the gas-phase ion-pair formation e⁻ + Co(MeCp)(C4H6) → Co(MeCp)⁻ + 1,3-C4H6⁺ + e⁻ (ligand: butadiene) was studied in r2SCAN-D4//ωB97X-D3(BJ) (remark: not checked against measurements; the double hybrid and the other functionals disagree), where its thermochemical threshold E_th(0 K) equals 10.89 eV.
Within r2SCAN molecular dynamics, the recoil ejection of HfF from the surface of (001) face of monoclinic HfO₂, reconstructed while bare and then modified by replacing O with 2 F at 11.4 per nm² (kick along the outward surface normal applied to HfF as a unit, bridging ligands included, 2 Hf-O, 4 Hf-F and 1 F-Hf surface bonds, Hf 1.22 Å beneath the topmost atom, 1.06 nm² supercell, T = 0 K) (remark: not checked against measurements) is found to have a kinetic energy left in the outward centre-of-mass motion of HfF₄ once free of the surface, estimated for a recoil of 21.6 eV of 2.69 eV, a kinetic energy left in the outward centre-of-mass motion of HfF₄ once free of the surface, estimated for a recoil of 24.45 eV of 4.66 eV and a kinetic energy left in the outward centre-of-mass motion of HfF₄ once free of the surface, estimated for a recoil of 31.57 eV of 13.75 eV.
Within r2SCAN+rVV10//rev-vdW-DF2, the step from cyclo[CCHCHCHCH]* and O* (initial state) to cyclo[CCCHCHCH]* and OH* (final state) on the Rh(100) facet (remark: not checked against measurements) is found to have a reaction energy at infinite separation of the adsorbed species of 0.06 eV.
Within DFT (r2SCAN), polar orthorhombic (Pca21) ZrO2 with Ca on 6.25% of the cation sites and Nb on 12.5% of the cation sites (stress-free, one quasi-random Zr26Nb4Ca2O64 cell, uniform polarization reversal with the polar and spacer layers swapping roles) (remark: the same calculation in r2SCAN+rVV10 missed its lab check; real films switch at far lower fields) is found to have a forward intrinsic coercive field (maximum-slope estimate from the switching path) of 7.3 MV/cm and a homogeneous-switching coercive field from the path's steepest slope, backward of 7.4 MV/cm.